First-principles data

At the r2SCAN+rVV10 level, HfI4 adsorbed on a full inhibitor layer of acetylacetone (enol) (bound by Hacac → C5H7O2* + ½ H2; 2.5 per nm²), less one molecule per cell, on bare Ru(0001) surface (1.57 nm² cell) shows a minimum interatomic distance between I of the adsorbed molecule and Ru of the substrate surface of 2.67 Å, a minimum Hf(molecule)–O(inhibitor) distance of 2.06 Å, a precursor Hf height relative to the top of the undisturbed layer (highest heavy atom) of 1.3 Å and a net QTAIM (Bader) charge of the adsorbed species of 0.18 e.